RPBE ΔSCF on r²SCAN+rVV10 geometries predicts that a surface Mo atom (bonded to O and 10 Mo, and to O of the adsorbate; 1.1 Å below the adsorbate-free surface's top heavy atom) beside intact adsorbed acetone on Mo(110)-(2×1)-O (θ = 1/2, 3-fold hollow sites) (surface coverage 0.89 nm⁻²) has a core-level Mo 3d5/2 binding energy (from the Fermi level, calibrated to one measured line) of 228.17 eV and a core-level Mo 3d5/2 binding-energy shift (relative to the substrate's own line) of 0.28 eV.